Crystal, Space group, Functional, Result
Sm2Mo2C3, C2/m, DFT-r2SCAN, hyperbolic bandwidth 0.00 eV; C* value in CIELAB colour space 2; CIELAB lightness 70.7; a* (CIE 1976 L*a*b*) -1; yellowness (b*) 1; minimum plasma energy over polarizations 2.26 eV
NiCu7, "Fm-3m, No. 225", DFT-r2SCAN, hyperbolic bandwidth 0.00 eV; C* value in CIELAB colour space 7; CIELAB lightness 86.4; a* (CIE 1976 L*a*b*) 0.00; yellowness (b*) 7; minimum plasma energy over polarizations 6.30 eV
PdTe5, "P-3m1, No. 164", DFT-r2SCAN, hyperbolic bandwidth 0.00 eV; C* value in CIELAB colour space 3; CIELAB lightness 91; a* (CIE 1976 L*a*b*) 0.00; yellowness (b*) 3; minimum plasma energy over polarizations 4.05 eV
CaSb3O6, "R-3, No. 148", DFT-r2SCAN, hyperbolic bandwidth 0.30 eV; C* value in CIELAB colour space 8; CIELAB lightness 40; a* (CIE 1976 L*a*b*) 8; yellowness (b*) -2.3; solar absorption efficiency of a flat surface 80 %
Y2AuSn, "Amm2, No. 38", DFT-r2SCAN, hyperbolic bandwidth 0.08 eV; C* value in CIELAB colour space 10; CIELAB lightness 75.8; a* (CIE 1976 L*a*b*) -3; yellowness (b*) 9; minimum plasma energy over polarizations 1.91 eV
V3Si, "P4_2/n, No. 86", DFT-r2SCAN, hyperbolic bandwidth 0.00 eV; C* value in CIELAB colour space 2; CIELAB lightness 80; a* (CIE 1976 L*a*b*) 1; yellowness (b*) 2; minimum plasma energy over polarizations 1.21 eV
Y2In2Te, "R-3m, No. 166", DFT-r2SCAN, hyperbolic bandwidth 0.00 eV; C* value in CIELAB colour space 13; CIELAB lightness 76; a* (CIE 1976 L*a*b*) 0.00; yellowness (b*) 13; minimum plasma energy over polarizations 3.94 eV
Y2B3C2, Cmmm, DFT-r2SCAN, hyperbolic bandwidth 0.00 eV; C* value in CIELAB colour space 7; CIELAB lightness 63; a* (CIE 1976 L*a*b*) 6; yellowness (b*) 4; minimum plasma energy over polarizations 4.14 eV
Cu3V4O12, Im-3, DFT-r2SCAN, hyperbolic bandwidth 0.00 eV; C* value in CIELAB colour space 5; CIELAB lightness 66; a* (CIE 1976 L*a*b*) 2; yellowness (b*) 5; minimum plasma energy over polarizations 1.92 eV
Y10Sn3Te3, "P-62m, No. 189", DFT-r2SCAN, hyperbolic bandwidth 0.00 eV; C* value in CIELAB colour space 2; CIELAB lightness 71.8; a* (CIE 1976 L*a*b*) 1; yellowness (b*) 2; minimum plasma energy over polarizations 1.86 eV
Li2SrZn2Si2, "R-3m, No. 166", DFT-r2SCAN, hyperbolic bandwidth 0.00 eV; C* value in CIELAB colour space 4; CIELAB lightness 76; a* (CIE 1976 L*a*b*) -2; yellowness (b*) -3; minimum plasma energy over polarizations 2.03 eV
Sc5Hf5Ge6, Amm2, DFT-r2SCAN, hyperbolic bandwidth 0.00 eV; C* value in CIELAB colour space 3; CIELAB lightness 76; a* (CIE 1976 L*a*b*) -3; yellowness (b*) 1; minimum plasma energy over polarizations 1.77 eV